La2Al2S (space group R-3m) was studied in PET-MAD-S 1.6 (machine-learned potential), where its ΔE_f equals -1.29 eV atom⁻¹.
ordered In0.8Al0.2Sb0.6As0.4 (space group Imm2) was studied in HSE, where its ΔE_f equals -0.28 eV atom⁻¹.